DFT results

trigonal intermetallic Co2Cu3In5 (P3m1, trigonal), pressurized to 8 GPa | DFT (PBEsol) (remark: doubtful: the cell isn't fully relaxed) | total magnetic moment per atom: 0.1 μ_B/atom
tetragonal Sc4AsTe4 (I4/m, tetragonal) | MACE-MPA-0 (machine-learned potential) (remark: without LO-TO splitting) | highest phonon wavenumber at q = 0 (without LO–TO splitting): 209 cm⁻¹
orthorhombic intermetallic Co3Ni5 (Pmm2, orthorhombic) | SevenNet-0 (machine-learned potential) | formation energy from the elements: 0.0 eV per atom
trigonal Si2Te3 (silicon telluride) (P-31m, trigonal), +1.5% shear deformation between [1-100] and [11-20] | HSE06 hybrid DFT | calculated band gap: 0.0 eV [measured: unstrained Si2Te3 (hexagonal, P-31c): band gap = 1.89 eV]